* La₅As₄Bi (I4/mmm, tetragonal), (110)-oriented surface, film 9.3 angstroms in thickness: HSE12s (remark: doubtful: it includes the strain energy of another functional's geometry) surface energy 0.55 J/m2
* Ca₂HfIr₃ (P6₃/mmc, hexagonal), (101̄0)-oriented surface, film 9.8 angstroms in thickness: HSE06 hybrid DFT (remark: doubtful) density of states within about 0.2 eV of the Fermi level 0.501 states/eV per atom
* ordered AgCl₀.₅Br₀.₅ (Fmm2, orthorhombic), (110)-oriented surface, film 8.1 angstroms in thickness: DFT-LDA ionization potential 6.00 eV
* ordered RhIn₀.₂₅Al₀.₇₅ (P4/mmm, tetragonal): DFT (PBEsol) (remark: doubtful: the average over energy may be far from the value at the Fermi level itself, and can even change the other way) density of states within about 0.4 eV of the Fermi level 0.327 states/eV per atom